First-principles data

PBEsol predicts that K_Na in rhombohedral sodium hexafluoroarsenate (NaAsF6) in R-3 (on 1 of 4 sublattice sites) has an a-axis length of 5.429 Å, a unit-cell parameter c of 14.55 Å, an average distance from the dopant site to its 6 nearest neighbors of 2.578 Å and a relative change in mean atomic volume of 3.998 %.

mBJ gives S_N in willemite-II silicon nitride (on 1 of 16 sublattice sites) a calculated widest gap in the density of states around E_F of 4.139 eV and a calculated energy separation between the highest filled and lowest empty states of 0.000 eV. In experiments on undoped Si3N4 (amorphous), the band gap is 5.0 eV (approximate value).

PBE gives Cd_In in tetragonal ordered In0.5Ga0.5YN2 in P-42m (on 1 of 4 sublattice sites) an a-axis length of 5.127 Å, a unit-cell parameter c of 4.887 Å, an average distance from the dopant site to its 4 nearest neighbors of 2.330 Å and a relative change in mean atomic volume of 0.119 %.

rev-vdW-DF2 gives an orthorhombic ordered Ge0.5Sn0.5O2(010) slab in Cmmm (13.3-Å-thick slab) a calculated band gap E_g of 1.09 eV.

HSE06@PBE predicts that a two-dimensional structure of orthorhombic boron nitride (BN) in Fmm2 (5-layer slab) has an ionization energy of 6.67 eV.

PBE predicts that the (100) surface of B11 TiAg in P4/nmm (8.7 Å film) has a surface energy of 1.59 J m-2.

r2SCAN gives InGaS2 in P-3m1 (under +0.75% of biaxial strain in the (0001) plane) a calculated widest gap in the density of states around E_F of 1.287 eV and a calculated energy separation between the highest filled and lowest empty states of 1.287 eV.

PBE predicts that Bi_Mo in hexagonal ordered W0.5Mo0.5SeTe in P-6m2 (on 1 of 4 sublattice sites) has a calculated widest gap in the density of states around E_F of 0.207 eV and a calculated energy separation between the highest filled and lowest empty states of 0.000 eV.

rev-vdW-DF2 gives a two-dimensional structure of monoclinic ordered WS1.5Se0.5 in Cm (3-layer slab) (remark: doubtful) an ionization energy of 4.73 eV.

PBEsol predicts that the (11-20) surface of HgZnS2 in R3m (5.9 Å film) has a calculated minimum vertical band gap of 1.556 eV.

PBEsol predicts that hexagonal Ni6As2P in P-6 has an atomic volume of 11.7 Å3/atom.

PBE gives a (11-20)-oriented slab of NbSiC2 (around 8 angstroms thick, outermost niobium swapped out for tungsten) a total density of states (TDOS) at E_F of 0.360 states/eV per atom.

PBEsol gives hexagonal silicon carbide (SiC) in P63/mmc a DOS near E_F (about ±0.2 eV) of 0.114 states/eV per atom.

vdW-DF-cx gives Vac_Zn^× (site 2 of 2) in orthorhombic MgCd2Zn3O6 in C222 (24-atom host supercell) a calculated widest gap in the density of states around E_F of 0.583 eV and a calculated energy separation between the highest filled and lowest empty states of 0.000 eV.

PET-OMAD-S+D3(BJ) (machine-learned potential) predicts that a two-dimensional structure of orthorhombic WSSe in Imm2 (layer number N = 1) has a cleaving energy of 0.92 J m-2.

PBEsol gives a (111)-oriented slab of triniobium tin (Nb3Sn) (around 7 angstroms thick, outermost tin swapped out for gold) a calculated band gap E_g of 0.00 eV.

PET-MAD-S 1.6+D3(BJ) (machine-learned potential) gives monoclinic BiSb3Te6 in Pm a lowest optical-branch frequency at the BZ center (negative for an imaginary mode) of 40.75 cm^-1.

MACE-MPA-0 (machine-learned potential) predicts that monoclinic HfSnGe4Si2O16 in C2/m has a transverse acoustic velocity v_T in polycrystalline form of 4.502 km/s and a Θ_D (elastic) of 691.8 K.

LDA gives an α-quartz germania(0001) slab (9.6-Å-thick slab) a calculated band gap E_g of 3.35 eV. Measurements on bulk GeO2 (hexagonal, quartz type, P3121) find a band gap of 6.6 eV.

HSE06 gives a rhombohedral ordered Sn0.5Ge0.5Se0.5Te0.5(11-20) slab in R3m (6.4-Å-thick slab) a conduction band minimum below the vacuum level of 4.11 eV.

PBE gives an orthorhombic NbW2Mo2(010) slab in Fmmm (4.5-Å-thick slab) (remark: doubtful: it includes the strain energy of another functional's geometry) a surface energy of 2.76 J m-2.

PBEsol gives the (10-11) surface of NbCo6Ge6 in P6/mmm (3.7 Å film) a calculated band gap E_g of 0.00 eV.

LDA predicts that trigonal TaWN2 in P3m1 has an E_f of -0.70 eV per atom.

LDA predicts that a (100) slab of orthorhombic cobalt monophosphide (CoP) in Pnma (10.0-Å-thick slab) has a work function of 5.14 eV.

PBEsol predicts that Al5PAs4 in Imm2 has an E_f of -0.46 eV per atom.

revTPSS gives A-type yttria (remark: doubtful: it includes the strain energy of another functional's geometry) an E_f of -3.59 eV per atom. Experimentally, Y2O3 (Ia-3) has a formation enthalpy of -1906.7 kJ/mol.

PBEsol predicts that a (11-20) slab of rhombohedral scandium aluminate (ScAlO3) in R3c (7.7-Å-thick slab) has an ionization energy of 6.58 eV.

PBE+D3(BJ) gives Va_V^× in hexagonal MoVS4 in P-6m2 (24-atom host supercell) a mean radial shift ⟨Δr⟩ of the defect's first neighbours (negative if inward) of 0.074 Å and a maximum atomic displacement in the host lattice of 0.089 Å.

PBEsol predicts that cubic MnZn in Pm-3m has an E_f of 0.10 eV per atom.

MACE-MPA-0+D3(BJ) (machine-learned potential) predicts that a LiNbO3-type lithium tantalate(11-20) slab (7.7-Å-thick slab) has a surface energy of 1.59 J m-2.

PBE0@PBE gives an orthorhombic ordered In0.5Ga0.5N(010) slab in Pmc21 (5.8-Å-thick slab) a conduction band minimum below the vacuum level of 3.85 eV.

LDA predicts that Vac_Sb^× (site 4 of 4) in rhombohedral ordered Ga0.75Al0.25Sb in R3m (32-atom host supercell) (remark: doubtful) has a maximum atomic displacement in the host lattice of 0.870 Å.